With transition-state theory on RPBE//r2SCAN+rVV10, we obtain for the reaction NH* → N* + H* (decomposition of an adsorbed fragment; the group's H moves to a surface Ge atom that is bonded to its site) bridging neighbouring atoms of two dimers in one row (Si and Si) on otherwise clean Si0.5Ge0.5(001)-(2×1) strained to the Si lattice constant (−2.0%) (periodic surface cell, 2.36 nm²) (remark: r2SCAN+rVV10 missed its lab check on barriers; one random arrangement of the alloy; the surface rearranged as it relaxed) a log10 of the rate constant in s⁻¹ at 400 °C of -1.2, a log10 of the rate constant in s⁻¹ at 600 °C of 2.1, a log10 of the rate constant in s⁻¹ at 800 °C of 4.2 and a log10 of the rate constant in s⁻¹ at 1000 °C of 5.6.

With transition-state theory on HSE06-D3(BJ)//r2SCAN+rVV10, we obtain for the reaction N-H* + Ti(C5Me5)(OMe)3 → N-Ti(C5Me5)(OMe)2* + MeOH (first ligand exchange) on NH2/NH-terminated β-Si3N4(0001) (6.0 and 6.0 nm⁻², respectively) (slab area 1.50 nm² per cell) (remark: r2SCAN+rVV10 missed its lab check on barriers) a common logarithm of the rate coefficient in s⁻¹ for reaction from the adsorbed state at T = 100 °C of -6.2, a common logarithm of the rate coefficient in s⁻¹ for reaction from the adsorbed state at T = 200 °C of -2.5, a common logarithm of the rate coefficient in s⁻¹ for reaction from the adsorbed state at T = 300 °C of 0.0 and a common logarithm of the rate coefficient in s⁻¹ for reaction from the adsorbed state at T = 400 °C of 1.7.

Calculations on the reaction NH2* → NH* + H* (ligand's decomposition on a metal; following NH3 → NH2* + H) on pristine Pt(111) surface (periodic surface cell, 1.07 nm²) with transition-state theory on RPBE//r2SCAN+rVV10 (remark: not checked against measurements; its electronic state is in doubt) yield a log10 of the rate constant in s⁻¹ at 100 °C of -2.8, a log10 of the rate constant in s⁻¹ at 200 °C of 0.6, a log10 of the rate constant in s⁻¹ at 300 °C of 2.8 and a log10 of the rate constant in s⁻¹ at 400 °C of 4.3.

With transition-state theory on RPBE//r2SCAN+rVV10, we obtain for the etch step *RuCl2 + *Cl → RuCl3(g) (the Ru is an adatom, and takes Cl from the terrace) on (10-10) surface of ruthenium carrying 1.1 Cl per nm² on the terrace (0.92 nm^2 surface supercell) (remark: not checked against measurements; its electronic state is in doubt; r2SCAN+rVV10's magnetism here may be an artefact; the products lie above the transition state) a log10 of the rate constant for crossing the barrier (in s⁻¹) at 25 °C of 5.3, a log10 of the rate constant for crossing the barrier (in s⁻¹) at 250 °C of 8.5 and a log10 of the rate constant for crossing the barrier (in s⁻¹) at 600 °C of 10.2.

Calculations on the reaction Ta-O-H* + InMe3 → Ta-O-InMe2* + CH4 (next cycle's ligand exchange; following O-H* + TaCl5 → O-TaCl4* + HCl and then O-TaCl4* + H2O → O-TaCl3(OH)* + HCl and then O-TaCl3(OH)* + H2O → O-TaCl2(OH)2* + HCl and then O-TaCl2(OH)2* + H2O → O-TaCl(OH)3* + HCl and then O-TaCl(OH)3* + H2O → O-Ta(OH)4* + HCl; the grafted Ta is bonded to one O and one OH of the surface) on (101) surface of α-cristobalite SiO2 with 4.9 Q³ silanols per nm² (slab area 1.63 nm² per cell) with transition-state theory on r2SCAN+rVV10 (remark: this method missed its lab check on barriers) yield a common logarithm of the rate coefficient in s⁻¹ for reaction from the adsorbed state at T = 100 °C of 9.7, a common logarithm of the rate coefficient in s⁻¹ for reaction from the adsorbed state at T = 200 °C of 10.2, a common logarithm of the rate coefficient in s⁻¹ for reaction from the adsorbed state at T = 300 °C of 10.5 and a common logarithm of the rate coefficient in s⁻¹ for reaction from the adsorbed state at T = 400 °C of 10.7.

With transition-state theory on r2SCAN+rVV10, we obtain for the reaction O-H* + Si2Cl6 → O-Si(SiCl3)Cl2* + HCl (first ligand exchange; SiCl3 = trichlorosilyl) on hydroxylated anatase TiO2(001), with 4.7 terminal OH per nm² (1.28 nm² cell) (remark: this method missed its lab check on barriers; other bonds change too; the saddle may be that of another motion) a base-10 logarithm of the rate constant (s⁻¹) at 300 °C, with an intermediate as the initial state of 8.3 and a base-10 logarithm of the rate constant (s⁻¹) at 400 °C, with an intermediate as the initial state of 9.0.

With transition-state theory on RPBE//r2SCAN+rVV10, we obtain for the reaction NH2* → NH* + H* (ligand's decomposition on a metal; following NH3 → NH2* + H) on bare Cu(111) (0.88 nm² cell) (remark: not checked against measurements) a log10 of the rate constant in s⁻¹ at 100 °C of -5.9, a log10 of the rate constant in s⁻¹ at 200 °C of -1.9, a log10 of the rate constant in s⁻¹ at 300 °C of 0.7 and a log10 of the rate constant in s⁻¹ at 400 °C of 2.5.

With transition-state theory on r2SCAN+rVV10, we obtain for the reaction O-H* + TiF4 → O-TiF3* + HF (first ligand exchange) on hydroxylated α-Al2O3(0001) with 15.3 bridging OH per nm² (slab area 1.37 nm² per cell) (remark: this method missed its lab check on barriers) a common logarithm of the rate coefficient in s⁻¹ for reaction from the adsorbed state at T = 100 °C of 8.8, a common logarithm of the rate coefficient in s⁻¹ for reaction from the adsorbed state at T = 200 °C of 9.6, a common logarithm of the rate coefficient in s⁻¹ for reaction from the adsorbed state at T = 300 °C of 10.1 and a common logarithm of the rate coefficient in s⁻¹ for reaction from the adsorbed state at T = 400 °C of 10.5.

With transition-state theory on ωB97M-V//r2SCAN+rVV10, we obtain for the reaction O-H* + Ti(NMe2)4 → O-Ti(NMe2)3* + HNMe2 (first ligand exchange) on Ge(100)-(2×1) with one OH and one H per dimer, all OH on the same side of the dimer row (periodic surface cell, 1.28 nm²) (remark: r2SCAN+rVV10 missed its lab check on barriers; a lower path may exist) a log10 of the rate coefficient in s⁻¹ for crossing the barrier out of the adsorbed state at 100 °C of 10.9, a log10 of the rate coefficient in s⁻¹ for crossing the barrier out of the adsorbed state at 200 °C of 11.3, a log10 of the rate coefficient in s⁻¹ for crossing the barrier out of the adsorbed state at 300 °C of 11.5 and a log10 of the rate coefficient in s⁻¹ for crossing the barrier out of the adsorbed state at 400 °C of 11.7.

Calculations on the reaction Ga(C2H5)3(g) → Ga(C2H5)2* + C2H5* (dissociative adsorption; Ga(C2H5)2 goes to the In adatom and C2H5 to the In rest atom) at an adatom and the nearest rest atom (bare In and bare In) on clean InN(0001)-(2×2) surface with In adatoms (periodic surface cell, 1.30 nm²) with transition-state theory on r2SCAN+rVV10 (remark: this method missed its lab check on barriers; a barrierless path may exist; a lower path may exist) yield a log10 of the rate coefficient in s⁻¹ for crossing the barrier out of the adsorbed state at 400 °C of 11.1, a log10 of the rate coefficient in s⁻¹ for crossing the barrier out of the adsorbed state at 550 °C of 11.4 and a log10 of the rate coefficient in s⁻¹ for crossing the barrier out of the adsorbed state at 700 °C of 11.7.

Calculations on the reaction PH2C(CH3)3(g) → PHC(CH3)3* + H* (dissociative adsorption; PHC(CH3)3 goes to the Al atom and H to the As atom) at two bonded surface atoms (bare Al and bare As) on adsorbate-free AlAs(110) (slab area 1.36 nm² per cell) with transition-state theory on HSE06-D3(BJ)//r2SCAN+rVV10 (remark: r2SCAN+rVV10 missed its lab check on barriers) yield a common logarithm of the rate coefficient in s⁻¹ for reaction from the adsorbed state at T = 400 °C of 2.2, a common logarithm of the rate coefficient in s⁻¹ for reaction from the adsorbed state at T = 550 °C of 4.2 and a common logarithm of the rate coefficient in s⁻¹ for reaction from the adsorbed state at T = 700 °C of 5.6.

Calculations on the reaction Si-H* + TaCl5 → Si-Cl* + TaHCl4 (ligand's swap with surface hydrogen) on H:Si(100)-2×1 with both atoms of every dimer singly terminated (slab area 1.18 nm² per cell) with transition-state theory on r2SCAN+rVV10 (remark: not checked against measurements) yield a common logarithm of the rate coefficient in s⁻¹ for reaction from the adsorbed state at T = 300 °C of 3.1 and a common logarithm of the rate coefficient in s⁻¹ for reaction from the adsorbed state at T = 400 °C of 4.4.